Calculated properties

[r²SCAN+rVV10] AlGaSb2 (P-4m2), point defect Ta_{Al}, an ordered alloy: d_min(Ta–Sb), q = +1 = 2.71 angstrom, Ta dopant offset from the lattice site at q = +1 = 0.04 angstrom, d_min(Ta–Sb), q = 0 = 2.73 angstrom, Ta dopant offset from the lattice site at q = 0 = 0.03 angstrom